Simulation summary

single Zn atom adsorbed on clean InAs(110) | r2SCAN+rVV10 | distance to the nearest As atom (at the easiest hop's saddle): 2.68 Å | height above the clean surface's outermost atom (at the easiest hop's saddle): 0.56 Å | Bader charge (at the easiest hop's saddle): 0.07 e | magnitude of its Hirshfeld spin moment (at the easiest hop's saddle): 0.00 μB